formula & space group & method & formation energy from the elements [eV per atom] & experiment \\
\hline
TlNi2S2 & I4/mmm & PBEsol & -0.37 & - \\
Y6MgSi2Se14 & P3 & r²SCAN & -1.68 & - \\
V3BO6 & Pnma & r2SCAN+U+rVV10 & -2.58 & - \\
Mo15S19 & P6_3/m & r²SCAN & -0.75 & - \\
Hf2GaSi & P2_1/m & r²SCAN & -0.76 & - \\
Mn3Fe2 & R-3m & r²SCAN & 0.16 & - \\
Na3Fe(CO3)(PO4) & P21/m & r2SCAN+U & -2.16 & - \\
chalcopyrite CdSiP2 & - & r²SCAN & -0.29 & formation enthalpy = -108.8 kJ/mol \\